the product complex of the gas-phase ligand exchange MoO2I2 + SiH(CH3)3 → MoH(O)2I + SiI(CH3)3, singlet / ωB97X-D3(BJ) / d(Mo–I) for the bond broken by the reaction: 2.96 Å / bond order (Mayer) of the Mo–I bond broken on going from reactants to products: 0.48 / d(Si–H) for the bond broken by the reaction: 3.51 Å / bond order (Mayer) of the Si–H bond broken on going from reactants to products: 0.00 / Mo–H distance (bond formed in the reaction): 1.69 Å / MBO(Mo–H) for the bond formed during the reaction: 0.91
prereaction complex for the ligand exchange MoO₂I₂(g) + Al(CH₃)₃(g) → MoO₂(CH₃)I(g) + Al(CH₃)₂I(g), singlet state / ωB97X-D3(BJ) / d(Mo–I) for the bond broken by the reaction: 2.55 Å / bond order (Mayer) of the Mo–I bond broken on going from reactants to products: 1.21 / d(Al–C) for the bond broken by the reaction: 1.98 Å / bond order (Mayer) of the Al–C bond broken on going from reactants to products: 1.01 / Mo–C distance (bond formed in the reaction): 3.59 Å / MBO(Mo–C) for the bond formed during the reaction: 0.04
gas-phase proton-transfer reaction MoO₂Br₂ + HI → MoO₂BrI + HBr / ωB97X-D3(BJ) / r(Mo–I) for the bond formed in the first product: 2.57 Å / Mayer bond order between the newly bonded Mo and I atoms in the first product: 1.13 / Hirshfeld charge of Mo in the first product: 0.79 e / H-Br bond length in the second product (bond formed by the reaction): 1.42 Å / Mayer bond order of the new H-Br bond in the second product: 0.99
the gas-phase ligand exchange MoF6 + SiH2I2 → MoF5I + SiH2FI / ωB97X-D3(BJ) / r(Mo–I) for the bond formed in the first product: 2.58 Å / Mayer bond order between the newly bonded Mo and I atoms in the first product: 1.40 / Hirshfeld charge of Mo in the first product: 1.00 e / Si-F bond length in the second product (bond formed by the reaction): 1.60 Å / Mayer bond order of the new Si-F bond in the second product: 1.11 / charge on the silicon centre in the second product by Hirshfeld partitioning: 0.39 e
transition state for conversion of MoO₂I₂ and HCOOH into MoO₂(HCOO)I and HI by homogeneous vapor-phase protonolysis, singlet reaction channel / ωB97X-D3(BJ) / length of the breaking Mo–I bond: 3.03 Å / MBO of the breaking Mo–I bond: 0.47 / length of the breaking H–O bond: 1.76 Å / MBO of the breaking H–O bond: 0.09 / Mo-O distance (forming bond): 1.97 Å / Mayer bond order of the forming Mo-O bond: 0.60
formation of MoO₂(SiH₂I)I from MoO₂I₂ and SiH₂ via gas-phase insertion / ωB97X-D3(BJ) / length of the reacting Mo–I bond in the first reactant: 2.57 Å / Mo-I Mayer BO (reacting bond, reactant 1): 1.12 / Hirshfeld charge of Mo in the first reactant: 0.75 e
the gas-phase ligand exchange MoH2Cp2 + AlI3 → MoHCp2I + AlHI2 / ωB97X-D3(BJ) / r(Mo–I) for the bond formed in the first product: 2.78 Å / Mayer bond order between the newly bonded Mo and I atoms in the first product: 0.86 / Hirshfeld charge of Mo in the first product: 0.39 e / Al-H bond length in the second product (bond formed by the reaction): 1.57 Å / Mayer bond order of the new Al-H bond in the second product: 0.96 / charge on the aluminum centre in the second product by Hirshfeld partitioning: 0.41 e
gaseous MoI2 / PBE0-D3(BJ) / Mo-I bond length (central atom to ligand): 2.604 Å / IAO charge on the central Mo: 0.65 e / q(Mo) of the central atom from Bader analysis: 0.90 e